## Al3 Ru2 (space group I4/mmm, #139), one He atom captured by the Ru monovacancy
RPBE on rescaled r²SCAN geometries results
remark: not checked against measurements
log10 of the vacancy concentration per host atom required to trap 50% of the He at 100 °C: -37.6
log10 of the vacancy concentration per host atom required to trap 50% of the He at 400 °C: -21.1
log10 of the vacancy concentration per host atom required to trap 50% of the He at 800 °C: -13.3

## Al1 N2 Ti1 (space group I4$_1$/amd, #141), one He atom captured by the Ti monovacancy
DFT (r2SCAN) results
remark: not checked against measurements; the lone vacancy reconstructs, with one Al atom moved from its own site to a site of Ti
log10 of the vacancy concentration per host atom required to trap 50% of the He at 100 °C: -54.3
log10 of the vacancy concentration per host atom required to trap 50% of the He at 400 °C: -30.1
log10 of the vacancy concentration per host atom required to trap 50% of the He at 800 °C: -18.9

## IrAl (space group Pm-3m), He trapped at a vacancy of Ir
PBEsol on rescaled r²SCAN geometries results
remark: not checked against measurements; the real crystal is probably full of vacancies, unlike this ideal one
log10 of the vacancy concentration per host atom required to trap 50% of the He at 100 °C: -57.3
log10 of the vacancy concentration per host atom required to trap 50% of the He at 400 °C: -31.6
log10 of the vacancy concentration per host atom required to trap 50% of the He at 800 °C: -19.7

## Hf1 N1 (space group Fm-3m, #225), one He atom captured by the N monovacancy
PBEsol on rescaled r²SCAN geometries results
remark: not checked against measurements
log10 of the vacancy concentration per host atom required to trap 50% of the He at 100 °C: -12.6
log10 of the vacancy concentration per host atom required to trap 50% of the He at 400 °C: -7.5
log10 of the vacancy concentration per host atom required to trap 50% of the He at 800 °C: -5.2